We ran anisotropic Eliashberg theory in r2SCAN on Y₃GaSe₂ in Immm and found that its superconducting temperature by anisotropic Eliashberg theory in r2SCAN, with any correction for spin-orbit coupling is 0.0 K.
When Nb4BeC2 in Cmcm is calculated with anisotropic Eliashberg theory in r2SCAN, the superconducting temperature by anisotropic Eliashberg theory in r2SCAN, with any correction for spin-orbit coupling is 0.2 K.
We ran anisotropic Eliashberg theory in r2SCAN on Nb₂CuSi₂ in P4/mbm (spin-orbit: if heavy) and found that its superconducting temperature by anisotropic Eliashberg theory in r2SCAN, with any correction for spin-orbit coupling is 12.1 K.
We ran anisotropic Eliashberg theory in r2SCAN on V₃Mo₂Ru in Cmmm and found that its superconducting temperature by anisotropic Eliashberg theory in r2SCAN, with any correction for spin-orbit coupling is 0.0 K.
When Ca₅Cu₂ in C2/c is calculated with anisotropic Eliashberg theory in r2SCAN, the superconducting temperature by anisotropic Eliashberg theory in r2SCAN, with any correction for spin-orbit coupling is 0.0 K.
When Sm₂MgCu₂ in P4/mbm is calculated with anisotropic Eliashberg theory in r2SCAN, the superconducting temperature by anisotropic Eliashberg theory in r2SCAN, with any correction for spin-orbit coupling is 1.6 K.
We ran anisotropic Eliashberg theory in r2SCAN on Ti₃AlN in Cmcm and found that its superconducting temperature by anisotropic Eliashberg theory in r2SCAN, with any correction for spin-orbit coupling is 0.1 K.
We ran anisotropic Eliashberg theory in r2SCAN on Y₂MgPd₂ in P4/mbm and found that its superconducting temperature by anisotropic Eliashberg theory in r2SCAN, with any correction for spin-orbit coupling is 0.7 K.
When Sc₂TiN₃ in Immm (spin-orbit: if heavy) is calculated with anisotropic Eliashberg theory in r2SCAN, the superconducting temperature by anisotropic Eliashberg theory in r2SCAN, with any correction for spin-orbit coupling is 0.9 K.
When Ti₃SiO in Cmcm is calculated with anisotropic Eliashberg theory in r2SCAN, the superconducting temperature by anisotropic Eliashberg theory in r2SCAN, with any correction for spin-orbit coupling is 0.0 K.
We ran anisotropic Eliashberg theory in r2SCAN on La₄Mg in I4/m (spin-orbit: if heavy) and found that its superconducting temperature by anisotropic Eliashberg theory in r2SCAN, with any correction for spin-orbit coupling is 8.3 K.
When cubic perovskite BaNbO₃ in Pm-3m is calculated with anisotropic Eliashberg theory in r2SCAN, the superconducting temperature by anisotropic Eliashberg theory in r2SCAN, with any correction for spin-orbit coupling is 0.0 K.
We ran anisotropic Eliashberg theory in r2SCAN on La₃YO in Pm-3m and found that its superconducting temperature by anisotropic Eliashberg theory in r2SCAN, with any correction for spin-orbit coupling is 1.1 K.
When Sc2AgSi2 in P4/mbm is calculated with anisotropic Eliashberg theory in r2SCAN, the superconducting temperature by anisotropic Eliashberg theory in r2SCAN, with any correction for spin-orbit coupling is 0.5 K.
We ran anisotropic Eliashberg theory in r2SCAN on Dy₂Pd₂In in P4/mbm and found that its superconducting temperature by anisotropic Eliashberg theory in r2SCAN, with any correction for spin-orbit coupling is 0.2 K.
When ScCuSi in P-62m is calculated with anisotropic Eliashberg theory in r2SCAN, the superconducting temperature by anisotropic Eliashberg theory in r2SCAN, with any correction for spin-orbit coupling is 0.0 K.
We ran anisotropic Eliashberg theory in r2SCAN on Ag3SiS4 in Pmn21 (spin-orbit: if heavy) and found that its superconducting temperature by anisotropic Eliashberg theory in r2SCAN, with any correction for spin-orbit coupling is 3.1 K.
We ran anisotropic Eliashberg theory in r2SCAN on Zr₂GaN in P6₃/mmc and found that its superconducting temperature by anisotropic Eliashberg theory in r2SCAN, with any correction for spin-orbit coupling is 1.2 K.
When Ti₃PN in Cmcm is calculated with anisotropic Eliashberg theory in r2SCAN, the superconducting temperature by anisotropic Eliashberg theory in r2SCAN, with any correction for spin-orbit coupling is 0.0 K.
We ran anisotropic Eliashberg theory in r2SCAN on Sc₃TiN₄ in Cmmm and found that its superconducting temperature by anisotropic Eliashberg theory in r2SCAN, with any correction for spin-orbit coupling is 1.4 K.
When Sr₂CuGeSi₂ in Pmm2 (spin-orbit: if heavy) is calculated with anisotropic Eliashberg theory in r2SCAN, the superconducting temperature by anisotropic Eliashberg theory in r2SCAN, with any correction for spin-orbit coupling is 0.3 K.
We ran anisotropic Eliashberg theory in r2SCAN on MgZr2Ga2 in P4/mbm and found that its superconducting temperature by anisotropic Eliashberg theory in r2SCAN, with any correction for spin-orbit coupling is 0.0 K.
We ran anisotropic Eliashberg theory in r2SCAN on CaIn7 in Fm-3m and found that its superconducting temperature by anisotropic Eliashberg theory in r2SCAN, with any correction for spin-orbit coupling is 5.1 K.
We ran anisotropic Eliashberg theory in r2SCAN on Sc₂In₂N in R-3m and found that its superconducting temperature by anisotropic Eliashberg theory in r2SCAN, with any correction for spin-orbit coupling is 1.2 K.